- AlIn4Sb5(100) (I-4m2, No. 119), film thickness 6.9 Å: PET-OMat-S (machine-learned potential) surface energy σ 0.4 J/m2
- Bi2SnIn2 (C2/m, No. 12): BEEF-vdW (remark: doubtful: it includes the strain energy of another functional's geometry) enthalpy of formation 0.1 eV/atom
- GaZn2CaSi (I-4m2, No. 119), point defect Pb_Ga, substitution level 1/5: DFT (r2SCAN) density of states within about 0.4 eV of the Fermi energy 0.244 states/eV per atom
- Sc3BC3(110) (P4/mmm, No. 123), film thickness 11.7 Å: DFT-PBEsol workfunction 3.8 eV
- TiHf2GeO8 (Pmmm, No. 47), neutral point defect V_Hf (site 1 of 2), calculated in a cell of 36 atoms: DFT (r2SCAN) mean outward displacement of first-shell atoms from the defect site 0.165 Å, maximum host-atom displacement 0.169 Å
- MoW5Ta (Fmm2, No. 42): DFT (r2SCAN) density of states within about 0.4 eV of the Fermi energy 0.415 states/eV per atom
- rhombohedral BaBiO3 (R-3), (11-20) surface, 9.3 Å film: HSEsol (remark: doubtful: it includes the strain energy of another functional's geometry) surface energy σ 0.6 J/m2
- Hg4Cd2Mg2Te7Se (I4mm, No. 107): DFT (r2SCAN) volume per atom 28 Å^3/atom
- Si(100) (P21/m, No. 11), H-terminated 14.2 Å slab: TASK calculated band gap 1.3 eV [expt.: bulk Si (phase not stated): band gap = 1.12 eV (indirect, intrinsic)]
- Cs2VOF5 (I4mm), (100) surface, 12.4 Å film: DFT (r2SCAN) electron affinity 4.9 eV
- Sn5GeSe6 (C2/m, No. 12): DFT-PBEsol volume per atom 26 Å^3/atom
- α-Mg2C3, point defect Ni_C (2-fold site), substitution level 1/24: DFT (r2SCAN) substitution energy E_sub 3.7 eV
- Cs4Sb2O5 (Cm, No. 8): SCAN+rVV10 calculated band gap 3.1 eV
- Zn2SrRb2SeS3 (Cm, No. 8): hybrid DFT (HSE06) calculated band gap 3.2 eV
- FeZn2Al6 (P-62m): hybrid DFT (HSE06) density of states within about 0.4 eV of the Fermi energy 0.279 states/eV per atom
- GaIr5Mg2B2 (P4/mbm, No. 127), point defect Co_Ir (4-fold site), substitution level 1/20: DFT (r2SCAN) (remark: doubtful) density of states within about 0.4 eV of the Fermi energy 0.282 states/eV per atom
- Al2Ti2Hf, slab model of the (100) surface, roughly 7 angstroms thick, using the ordered phase's crystallographic axes, outermost aluminum atoms replaced by magnesium: MS1 (remark: doubtful) net spin moment 0.3 Bohr magnetons per atom
- NbTi2B4 (Immm, No. 71): r2SCAN+SOC density of states within about 0.2 eV of the Fermi energy 0.285 states/eV per atom
- Bi2Ba2Se5 (P-3m1, No. 164), neutral point defect V_Ba, calculated in a cell of 36 atoms: r2SCAN+D3(BJ) mean outward displacement of first-shell atoms from the defect site 0.164 Å, maximum host-atom displacement 0.235 Å
- beta-InSe (P63/mmc), sheet, 2 layers: r2SCAN+rVV10 energy of cleavage 0.2 J/m2
- Ga4CoRu2Sc (R-3m, No. 166), point defect Ir_Co, substitution level 1/4: DFT (LDA) (remark: doubtful: it includes the strain energy of another functional's geometry) substitution energy E_sub -0.2 eV
- MnP-type IrSi (Pnma), (110) surface, 7.0 Å film: hybrid DFT (HSE06) (remark: doubtful: it includes the strain energy of another functional's geometry) surface energy σ 2.3 J/m2
- Al5CuPtCo(110) (P4mm, No. 99), film thickness 6.0 Å: MACE-MPA-0 (machine-learned potential) surface energy σ 1.2 J/m2
- RbCaF3 (P4/mbm): DFT (LDA) electron effective mass 0.49 m₀